Computed values

We ran r2SCAN on barium tetrafluoroborate (R3̄m) and found that its in-plane electron effective mass m*ab is 0.56 m_e and its electron effective mass along [001] is 0.72 m_e.
When Ti3AlO (Pm-3m) is calculated with r2SCAN, the formation energy per atom is -1.3 eV per atom.
When Sr₂La₂MgRu₃O₁₂ (P1) is calculated with r2SCAN, the density of states at the Fermi energy is 0.058 per eV per atom.
We ran r2SCAN+rVV10 on C₁₆H₁₈Au₂Cl₂S₂ (P2₁/c) and found that its EFG tensor eigenvalue Vzz for S is -17.4 ×10²¹ V/m², its ηQ(S) is 0.56, its S quadrupolar coupling constant CQ (absolute value) is 29.1 MHz, its highest-frequency S NQR line is 15.3 MHz, its EFG tensor eigenvalue Vzz for Cl is 17.8 ×10²¹ V/m² and its ηQ(Cl) is 0.05.